Computed values

[r2SCAN meta-GGA] Ni2Si in Pnma, interstitial Cl, most stable site, Cl next to 4 Ni and 2 Si: Bader charge on Cl = -0.92 e, Cl Bader volume = 13.4 Å^3
[r2SCAN on r2SCAN+rVV10 geometries] bare Ir(111) slab, Cl atom (bonded to Ge) of intact adsorbed GeCl4, coverage 0.98 per nm² (remark: partly dissociated, with a bond stretched by over 18%; at best metastable, as a reacted form is lower; a charge-transfer final state, so the main line may lie higher): final-state Bader charge of Cl, including the core-hole charge = 0.05 e, adsorbate Bader electron gain in the core-hole state (overstates charge transfer) = 0.76